Computed values

When tetragonal ordered Mg<sub>0.4</sub>Cd<sub>0.2</sub>Zn<sub>0.4</sub>S (I-4m2, no. 119) is calculated with DFT-HSE06, the volume is 22.1 Å³ per atom.